Calculated properties

With r2SCAN+SOC, we obtain for an antimony-for-silicon substitution (next to 3 Si, 5 Ta and 2 V) in monoclinic Ta₄V₂Si₅ (C2/c) (on 1 of 20 sublattice sites) (remark: doubtful: it includes the strain energy of another functional's geometry) a substitution energy of 2.40 eV.
Calculations on a titanium-for-molybdenum substitution (site 3 of 3) in monoclinic Ta₆WMo₅ (C2/m) (on 1 of 10 sublattice sites) with optPBE-vdW (remark: doubtful: it includes the strain energy of another functional's geometry) yield a substitution energy of 0.42 eV.
With BEEF-vdW, we obtain for Ni substituting for Sb in rhombohedral Sb (R-3m) (1 in 32) (remark: doubtful: it includes the strain energy of another functional's geometry) a substitution energy of 1.17 eV.
With PBEsol, we obtain for a manganese-for-cadmium substitution in tetragonal Cu₂CdSnTe₄ (I4̄2m) (on 1 of 4 sublattice sites) a substitution energy of 0.90 eV.
Calculations on a magnesium-for-silver substitution (10-fold site) in rhombohedral SrAuAg₂ (R3m) (on 1 of 16 sublattice sites) with r2SCAN-L (remark: doubtful: it includes the strain energy of another functional's geometry) yield a substitution energy of 0.00 eV.
Calculations on a cadmium-for-silver substitution in cubic MgAg₂In (Fm3̄m) (on 1 of 16 sublattice sites) with r2SCAN yield a substitution energy of 0.55 eV.
Calculations on an iron-for-copper substitution in monoclinic GeCu₂O₄ (C2/c) (on 1 of 8 sublattice sites) with PBEsol (remark: doubtful: it relaxed to a cell whose proportions differ from the given one's by over 8%) yield a substitution energy of -0.96 eV.
Calculations on Ni substituting for Co (11-fold site) in MnCo5Ge3 (P63/mcm) (1 in 20) with r2SCAN (remark: not the ground state; doubtful: the cells may differ in a second way, such as a distortion that only some of them made, so their differences needn't come from the stated change) yield a substitution energy of -0.69 eV.
With vdW-DF3-opt2, we obtain for a germanium-for-antimony substitution in hexagonal ZrPd₂Sb (P6₃/mmc) (on 1 of 8 sublattice sites) a substitution energy of -0.07 eV.
Calculations on S substituting for As (site 4 of 4) in In6AlP3As4 (Cm) (1 in 12) with AM05 (remark: doubtful: it includes the strain energy of another functional's geometry) yield a substitution energy of -1.18 eV.
With HSE06, we obtain for Cl substituting for C in Zr2C (C2/m) (1 in 12) (remark: doubtful: it includes the strain energy of another functional's geometry) a substitution energy of 1.39 eV.
With PBEsol, we obtain for a cobalt-for-ruthenium substitution in cubic LaYRu₄ (F4̄3m) (on 1 of 16 sublattice sites) a substitution energy of -0.07 eV.